{"compound": "amorphous InGaZnO4 quenched at 270 K/ps", "system": "Zn atom (bonded to 4 O; 2.36 Å from the defect) at interstitial H (charge +1; as a hydroxyl; nearest metals Zn at 2.4 Å, Zn at 2.5 Å, Zn at 2.6 Å, Ga at 2.6 Å and In at 2.6 Å)", "method": "r2SCAN meta-GGA", "remark": "not checked against measurements; a learned potential made the glass; without the cell's charged background, about 0.2 eV higher per unit of positive charge; with the core hole its sign may differ", "initial-state Zn 1s binding-energy shift (relative to its element's mean in the defect-free film) [eV]": 0.30, "initial-state Zn 1s binding-energy shift (relative to the same atom without the defect) [eV]": 0.08}